First-principles data

Formula  Symmetry  Case  Functional  Result
(110)-oriented Cu1 La3 surface  #123  7.7 Å thick film  r²SCAN  surface energy γ 0.8 J/m²
Pt3 Se5 Te3 Zr1  #156  neutral missing selenium atom (site 1 of 5), cell size N_atoms = 36  rVV10  density of states within about 0.4 eV of the Fermi energy 0.408 states/eV per atom